Mg4In3 (P63/m), Cu substituting for Mg (next to 9 In and 3 Mg), 1 in 16 by rev-vdW-DF2 => average DOS within approximately ±0.4 eV of the Fermi level 0.384 states/eV per atom
Mg4Co3RhSi2 (Amm2) by DFT (r2SCAN) => heat of formation -0.25 eV atom⁻¹
(010)-oriented Co₅PdNi₆ surface (Cmmm, #65), 10.4 Å thick layer by DFT (r2SCAN) => magnetic moment 1.21 μB per atom
Ba₂RuH₆ (Fm-3m, #225), neutral Ba vacancy, supercell size: 36 atoms by DFT (r2SCAN) => average nearest-neighbor outward relaxation at the defect site 0.120 angstrom, largest atomic shift in the host crystal 0.147 angstrom
4H-Ag (P63/mmc) by SG4 => average DOS within approximately ±0.4 eV of the Fermi level 0.285 states/eV per atom
ZrSnO₄ (I4₁/a, #88) by HSE12 => calculated electronic band gap 5.60 eV
(100)-oriented Pd₃Cu₇ surface (C2/m, #12), 12.9 Å thick layer by DFT (r2SCAN) => average nearest-neighbor distance ⟨dNN⟩ 2.539 angstrom, slab thickness d between the centres of the outermost atoms 11.57 angstrom, minimum interatomic distance 2.484 angstrom
Hf4CN3 (P-3m1), (10-10) surface, 10.9 Å film by hybrid DFT (HSE06) => WF 3.39 eV